Calculated properties

| Compound | Symmetry | System | Theory | Result |
|---|---|---|---|---|
| InNiNb4C2 (11-20) | P-6m2 | film 4.7 angstroms in thickness | r²SCAN+rVV10 | surface energy per unit area 2.6 J m-2 |
| Sn2NiLa6 | P31m | - | r2SCAN | cell parameter a 8.460 Å; unit-cell edge length c 4.514 Å |
| Fe5Co3PtNi | P4mm | (110) surface, 7.7 Å film | HSE06 | electron work function 4.6 eV |
| Pt2LaMg2 | P2/m | calcium atom occupying a magnesium lattice site (Ca_Mg), substituted fraction x = 1/12 | PET-OMAD-S (machine-learned potential) | substitution energy E_sub 0.4 eV |